First-principles data

According to LAK on r2SCAN geometries, an O atom (bonded to 2 In and 2 Zn; 3.95 Å from the defect) at interstitial H (charge +1; as a hydroxyl; nearest metals In at 2.3 Å, Zn at 2.4 Å, Zn at 2.4 Å, Ga at 2.7 Å and In at 2.8 Å) in melt-quenched amorphous InGaZnO₄ (quench rate 3 K/ps) (remark: such values missed their lab check; a learned potential made the glass; includes a lasting rearrangement of the glass) has a ¹⁷O quadrupolar coupling constant C_Q of -2.07 MHz.